Computed values

ZnGa2Te2S2 (P1) / r2SCAN and r2SCAN+rVV10 (remark: signs depend on the cell's orientation) / linear EO (Pockels) coefficient r52: 3.93 pm/V / linear EO (Pockels) coefficient r63: 3.92 pm/V / linear EO (Pockels) coefficient r41: 3.86 pm/V / linear EO (Pockels) coefficient r43: 1.91 pm/V / linear EO (Pockels) coefficient r32: 1.51 pm/V / linear EO (Pockels) coefficient r22: 1.35 pm/V
La₁₅GdO₂₄ (C2) / DFT (r2SCAN) / O a-axis RMS displacement at 298 K: 0.088 Å / b-axis RMS displacement of O at 298 K: 0.088 Å / 298 K rms displacement ⟨u_c²⟩^(1/2) of oxygen atoms: 0.088 Å